First-principles data

Compound, Space group, System, Method, Remark, Energy of defect formation with the Fermi level at the gap centre [eV]
4H-SiC, P63mc, "interstitial N (N_{i}), in the growth that favours it most", r2SCAN with HSE06 band edges, -, 5.63
MgGeN2, Cm, "N-on-Ge antisite defect (NGe), site 2a at 0.5 0 0.51, in equilibrium with the phases into which the crystal would decompose", r2SCAN with HSE06 band edges, -, 6.23
BaSn(PO4)2, C2/m, "interstitial H, in the growth that favours it most", r2SCAN with HSE06 band edges, -, 0.83
Ba2TiS4, Pnma, "Ta on Ti's site, in the growth that favours it most", r2SCAN+rVV10 with HSE06 band edges, further charges may be stable, 0.08